| Crystal | Space group | System | Method | Result |
|---|---|---|---|---|
| NiAs-type scandium monotelluride | - | uniaxial [1-100] strain of -1% | LAK | density of states within about 0.2 eV of the Fermi energy 0.749 states/eV per atom; mean Fermi velocity ⟨vF⟩ 3.166 10⁵ m/s |
| Sc2PAs | R-3m | - | DFT (PBEsol) | density of states within about 0.2 eV of the Fermi energy 0.143 states/eV per atom; Voigt–Reuss–Hill shear modulus 60.51 GPa; modulus of elasticity (Hill average) 150.6 GPa; second-order elastic constant C11 174.1 GPa; second-order elastic constant C12 51.94 GPa; second-order elastic constant C13 68.78 GPa |
| Sc2Zn3Ge | R-3m | - | OFR2 | mean atomic volume 16.4 Å³ per atom |
| Zr4AuZn3 | P4/mmm | - | hybrid DFT (HSE06) | computed Eg 0.00 eV |
| Li2CdI4 | P-42m | - | DFT (r2SCAN) | effective mass of electrons 0.33 m_e |
| HfNbAl4 | F-43m | - | DFT (r2SCAN) | ρ_calc 6.399 g/cc; average distance from each atom to its closest neighbor 2.735 angstrom; unit cell dimension a 7.329 angstrom; avg. NN distance at the Hf site (16 neighbors) 3.072 angstrom |
| Heusler TiPd2In | - | - | hybrid DFT (HSE06) | lowest optical phonon frequency at Γ (imaginary shown as negative) 76.45 1/cm |
| Pt2Se2ClF3 | P1 | - | r²SCAN+rVV10 | E_f -0.98 eV atom⁻¹ |
| Ga3AlAsSb3 | Pmm2 | -2.4% (100) biaxial strain | DFT (r2SCAN) | d_max from Ga to its first coordination shell 2.627 angstrom; out-of-plane strain normal to (100) 1.431 % |
| Zr2Nb2Zn | I4/mmm | - | BLYP | mean atomic volume 20.2 Å³ per atom |
| Si2GeSSe5 | P3m1 | - | rVV10 | mean atomic volume 22.2 Å³ per atom |
| CuTl3P2Te2 | P-4m2 | - | PET-MAD-S 1.6 (machine-learned potential) | E_f -0.02 eV atom⁻¹ |
| Ca2MgPAs | Cmc21 | - | OFR2 | mean atomic volume 23.9 Å³ per atom |
| Ga3AlP4 | Pm | - | MACE-MPA-0 (machine-learned potential) | E_f -0.47 eV atom⁻¹ |
| wolframite-type scandium niobate | P2/c | uniaxial [001] strain of +1% | HISS | mean atomic volume 11.5 Å³ per atom |
| Ta2Cr3Mn | R-3m | - | hybrid DFT (HSE06) | lowest optical phonon frequency at Γ (imaginary shown as negative) 140.7 1/cm |